First-principles data

* oxygen vacancy (V_O) in the vicinity of the SiO₂/GaN(11̄00) interface, 1.4 Å from interface 2 in a-SiO₂, coordinated by 2 Si: HSE06 (remark: one site in one model; a metastable level; this method missed its lab check) Et − Ev (+1/0), a-SiO₂ 2.39 eV, conduction band minimum of amorphous SiO₂ minus the (+1/0) charge transition level 5.08 eV
* zinc-blende InSb (F-43m), interstitial P, with the pure elements as reservoirs: r2SCAN+rVV10 with HSE06 band edges (remark: an unsure finite-size correction; a lower state may be missing; not checked against measurements) ΔHf (EF = E_VBM + Eg/2) 2.03 eV, defect charge state q (EF at midgap) 1 e
* CaMg₂ (P6₃/mmc), crystal structure from r2SCAN: LAK + Boltzmann transport with a constant mean free path (remark: not checked against measurements) transverse ordinary magnetoresistance Δρ/ρ0 (three-axis mean, B × mean free path = 100 T·nm) 6.1 %, transverse ordinary magnetoresistance Δρ/ρ0 (three-axis mean, B × mean free path = 1000 T·nm) 120 %, orbital contribution to the longitudinal magnetoresistance at Bλ = 100 T nm, averaged over x, y and z 2.4 %, orbital contribution to the longitudinal magnetoresistance at Bλ = 1000 T nm, averaged over x, y and z 30 %
* Si (silicon) (Fd3̄m), stretched equally in all directions within (110), thickness unconstrained: HSE06 on r2SCAN geometries (remark: not checked against measurements) ideal biaxial tensile strength (estimated at the r2SCAN strain of maximum stress) 19.8 GPa
* amorphous In-Ga-Zn-O (In:Ga:Zn = 2:1:1), O atom (bonded to 3 In; 3.20 Å from the defect) at an O vacancy holding one H (charge +1; as H on metal; the missing O was bonded to 3 In and 1 Zn; nearest metals Zn at 1.9 Å, In at 2.1 Å, In at 2.5 Å, In at 2.6 Å and Zn at 3.5 Å): LAK on r2SCAN geometries (remark: such values missed their lab check; a learned potential made the glass) ¹⁷O C_Q 4.83 MHz
* unsupported 7-cation-layer slab model of the rutile (P42/mnm) TiO₂ (101) surface, before adsorption: r2SCAN+rVV10 (remark: not checked against measurements; these methods wrongly put other TiO2 phases below rutile) energy relative to bulk rutile (P42/mnm) 331.4 meV per cation
* an isolated pair of neutral F and V atoms, lowest electronic state found, relative to the separate atoms: scalar-relativistic CCSD(T) (remark: not checked against measurements) two-body interaction energy at 0.125 Å separation 10251.0 eV, two-body interaction energy at 0.15 Å separation 7469.6 eV, two-body interaction energy at 0.25 Å separation 2661.0 eV, two-body interaction energy at 0.3 Å separation 1767.0 eV, two-body interaction energy at 0.35 Å separation 1240.4 eV, two-body interaction energy at 0.4 Å separation 898.1 eV
* gaseous TiO, name: titanium monoxide: CCSD(T)//ωB97X-D3(BJ) (remark: not checked against measurements) vertical ionization energy 6.83 eV, E(neutral) − E(anion) with both at the neutral equilibrium geometry 1.26 eV, adiabatic electron affinity 1.32 eV, vertical detachment energy (VDE) of the anion 1.31 eV
* gaseous ZnCl(NH2), name: amidochlorozinc: binary-encounter-Bethe (BEB) theory on Hartree-Fock orbitals with an ωB97M-V threshold (remark: not checked against measurements) total ionization cross section at an incident electron energy of 10 eV 0.0202 Å², total ionization cross section at an incident electron energy of 12 eV 0.253 Å², total ionization cross section at an incident electron energy of 15 eV 1.27 Å², total ionization cross section at an incident electron energy of 20 eV 3.12 Å², total ionization cross section at an incident electron energy of 30 eV 5.62 Å², total ionization cross section at an incident electron energy of 50 eV 7.84 Å²
* Si0.5Ge0.5(100)-(2×1), with one Cl on each dimer atom, etch step (*Ge)2SiCl2 + HCl(g) → (*Ge)SiCl3 + *GeH (HCl breaking the Si-Ge back bond; once the site has reacted with 1 Cl2), at the Si that starts bonded to Cl at 2.03, Cl at 2.09, Ge at 2.37 and Ge at 2.43 Å, whose 2.37 Å bond breaks, 1.22 nm² cell: r2SCAN+rVV10 (remark: includes the strain of a crowded layer; one random arrangement of the alloy; other bonds change too) μ⊥(products adsorbed) − μ⊥(initial surface) per cell, positive toward the vacuum 0.08 e Å
* P21/c HfO₂ with 12.5% of the cations replaced by Gd, charge-balanced by O vacancies at 3.12% site concentration, fully relaxed, single Hf₂₈Gd₄O₆₂ SQS: r²SCAN (remark: not checked against measurements) energy relative to the polar orthorhombic Pca2_1 phase -31.7 meV per formula unit
* the gas-phase dissociative electron attachment e⁻ + TeOF2 → TeF2⁻ + O: r2SCAN-D4//ωB97X-D3(BJ) (remark: not checked against measurements) 0 K thermochemical threshold energy 2.23 eV
* gaseous Zr(NH2)⁺, triplet, cation of: amidozirconium: B2GP-PLYP-D3(BJ)//ωB97X-D3(BJ) (remark: the singlet is spin-contaminated, so the true gap is probably about twice this) E(singlet) − E(triplet) 0.22 eV
* nitrogen incorporated in place of oxygen in an amorphous oxide of In, Ga and Zn in the atomic ratio 4:2:3, averaged over sites: DD-PBE0 (remark: a learned potential made the glass; not checked against measurements, and a related check on crystals missed) trap depth Ec − Et (+/-) 1.12 eV, trap level Et − Ev (+/-) 1.94 eV
* clean Cu(111), full inhibitor layer of pyrrole (bound by pyrrole → C4H4N* + ½ H2), 1.48 nm² periodic slab, molecular surface concentration 4.0 nm⁻²: r2SCAN+rVV10 (remark: the full layer is unfavourable at 200 °C and 100 Pa) maximum gap diameter in the layer after loss of its most weakly bound molecule 2.8 Å, fractional surface coverage by the molecules' van der Waals spheres 0.91, maximum opening diameter 2.5 Å, mean height of the topmost atoms of the molecules above the surface 3.9 Å
* first transition state in the aqueous cleavage of the B-O bond of B(OH)2-OSi(OH)3 (a cluster model of borosilicate glass) by two HF, 3 further explicit waters, etchant at 1 mol/L, its parts already together, associative path; at this point: B-F forms and H transfer: B3LYP-D4/C-PCM length of the B–O bond to the leaving group 1.393 Å, imaginary-mode frequency νi (magnitude) 310 cm⁻¹, length of the forming B–F bond 1.871 Å, ∠(incoming group···central atom–leaving group) 100 deg
* W-substitutional Cu in freestanding ML 2H-WS₂: r2SCAN+rVV10 (remark: such values missed their lab check) trap level Et − Ev (-/2-) 2.32 eV, trap depth Ec − Et (-/2-) -0.34 eV, (-1/-2) charge transition level relative to the vacuum level -3.64 eV
* Ge (germanium), Siᵢ, charge state +2, free-carrier scattering neglected, defect concentration 1 × 10²⁰ cm⁻³: PBEsol (partly with r2SCAN force constants) + T-matrix and Boltzmann transport (remark: the same calculation in r2SCAN missed its lab check on dopants that give free carriers; from a small supercell, whose images affect the defect strongly; the host's gap nearly or wholly closes in this functional) κ_lat(200 K) 54.6 W m-1 K-1, κ_lat(400 K) 27.8 W m-1 K-1, κ_lat(600 K) 18.5 W m-1 K-1
* CrB-type tungsten monoboride, crystal structure from r2SCAN, cell edges c, a, b in order of increasing length: r2SCAN + SOC ρ₀λ product along a (constant mean free path approximation) 9.34 ×10⁻¹⁶ Ω m², ρλ along the b axis at constant λ 7.86 ×10⁻¹⁶ Ω m², product of bulk resistivity and electron mean free path for current along c, with constant mean free path 5.73 ×10⁻¹⁶ Ω m², constant-mean-free-path ρλ (harmonic mean over the three principal axes) 7.34 ×10⁻¹⁶ Ω m²
* amorphous In-Ga-Zn oxide (In:Ga:Zn = 5:1:6), O atom (bonded to 1 Ga and 2 Zn; 2.79 Å from the defect) at an O vacancy (charge +2; the missing O was bonded to 1 In, 1 Ga and 2 Zn; nearest metals In at 2.2 Å, Zn at 2.6 Å, Zn at 2.8 Å, Ga at 2.9 Å and Zn at 3.0 Å): r²SCAN (remark: not checked against measurements; a learned potential made the glass; the structure isn't a minimum in HSE06; without the cell's charged background, about 0.2 eV higher per unit of positive charge; with the core hole its sign may differ) ΔEB(O 1s, initial state) with respect to the pristine-film O average 0.03 eV, initial-state O 1s core-level shift (CLS) from the same atom's binding energy in the pristine structure 0.24 eV
* the aqueous oxidation of the Si-Sb bond of SiH2(OH)-SbH2 (a cluster model of antimony-doped silicon) by HO2⁻, 3 further explicit waters, etchant at 1 mol/L, multistep oxidation: ωB97M-V/SMD//B3LYP-D4 (remark: this method missed its lab check) Gibbs free energy of the reactant complex relative to the separated reactants at 25 °C -10.0 kJ/mol, Gibbs free energy of the first transition state (Si-O bond formation) relative to the separated reactants at 25 °C 22.3 kJ/mol, free energy of the adduct intermediate relative to the isolated reactants at 25 °C -9.8 kJ/mol, Gibbs free energy of TS2 (Sb–O bond formation, Si–Sb and O–O bond cleavage) relative to the separated reactants at 25 °C 16.7 kJ/mol, ΔG(separated reactants → product complex) at 25 °C -420.9 kJ/mol
* wurtzite GaN (P63mc), Ge on N's site, net spin 2 μB at charge +1 and 1 μB at charge 0: DD-r2SCAN (remark: such values missed their lab check) FWHM at 0 K of the luminescence from electron capture by a centre of charge +1 0.39 eV, PL FWHM (0 K, hole capture, initial charge 0) 0.38 eV
* normal spinel magnesium aluminate, Clᵢ: HSE06 Cl–O nearest-neighbour bond length for charge +3 1.54 Å, Cl–O nearest-neighbour bond length for charge +1 1.61 Å
* SiO₂(101) surface in the α-cristobalite phase with a silanol number of 4.9 OH/nm² (single silanols), etch step (*O)3Si(OH) + HCOOH(g) → (*O)2Si(OCHO)(OH) + *OH (HCOOH breaking the Si-O back bond), simulation box with 1.63 nm² in-plane area: r2SCAN+rVV10 calculated electronic band gap of the thin slab prior to the step, with surface states included 6.71 eV, calculated Eg of the thin slab at the TS, surface states included 6.07 eV, calculated energy gap Eg of the thin slab with its surface states after reaction, before product desorption 5.91 eV
* bare Co(0001), etch step CH3F(g) → CH3 (on 3 Co) + F (on 3 Co) (CH3F breaking its C-F bond), 0.84 nm² cell: r2SCAN+rVV10 (remark: not checked against measurements) activation energy from the adsorbed state 1.00 eV, TS energy relative to separated reactants 0.67 eV, Eb,rev 2.63 eV, max_(i<j) (Ej − Ei) along the reaction path 1.00 eV
* Ni₂Al₃ (P3̄m1), (011̄1) facet, outer planes as cut: Ni/Al/Ni/Al at depths of 0.0/0.5/1.1/1.4 Å, axes: 4.0 × 4.0 × 4.9 Å: r2SCAN+rVV10//rev-vdW-DF2 (remark: not checked against measurements) γ_surf (at mid-range chemical potentials) 3.14 J/m^2
* C (carbon) (Fd3̄m), V_C–V_C center, charge +1, spin 1/2, about Cs symmetry, nucleus: C with 3 C at 1.49 to 1.51 Å, 2.64 Å from the atom with the most spin: DD-PBE0 on HSE06 geometries (remark: may be spin-contaminated) isotropic ¹³C hyperfine coupling constant -76.5 MHz, dipolar part of the ¹³C hyperfine interaction, (A∥ − A_iso)/2 -26.9 MHz, atomic spin population (Voronoi partitioning) -0.266 electrons
* SrPtAs (P6₃/mmc), crystal structure from r2SCAN: HSE06 ρ₀λ product along a (constant mean free path approximation) 11.0 ×10⁻¹⁶ Ω m², product of bulk resistivity and electron mean free path for current along c, with constant mean free path 86.3 ×10⁻¹⁶ Ω m², constant-mean-free-path ρλ (harmonic mean over the three principal axes) 15.5 ×10⁻¹⁶ Ω m²
* NiAl (nickel monoaluminide) (Pm3̄m), self-supporting film (orientation (111), thickness 0.41 nm), conduction along [12̄1] at 300 K, 5 layers of atoms, each face ending in aluminum: PBEsol on rescaled r2SCAN geometries (remark: not checked against measurements) ballistic conductance per unit width 4.71 G₀/nm, area-normalized ballistic conductance 0.884 ×10¹⁵ S/m², per-area ballistic conductance ratio (G/A)/(G/A)_bulk 0.843, σ/σ_bulk (same constant τ) 0.888
* N-doped tetragonal (P42/nmc) HfO₂ with N on 6.25% of anion sites and charge-compensating O vacancies on 3.12% of O sites, no applied stress or strain, modeled with a Hf₃₂O₅₈N₄ cell: HSE06 (remark: not checked against measurements; the tetragonal cell is distorted, and is tetragonal only on average) ⟨ε∞⟩ 4.58
* the reaction Ni(PF3)4* → Ni(PF3)3* + PF3* on Ni/Si-terminated NiSi(111): optB88-vdW//rev-vdW-DF2 (remark: this method puts whole depositions too far uphill) ΔrE for separately adsorbed species -1.05 eV
* C54 titanium disilicide (Fddd), Rh_Ti: RPBE (remark: not checked against measurements) relaxation volume ΔV_rel -3.9 Å^3, dE_f/dε for biaxial strain in the (001) plane, tension positive 56 meV/%, dE_f/dε (uniaxial stress ∥ [100], tensile ε > 0) 41 meV/%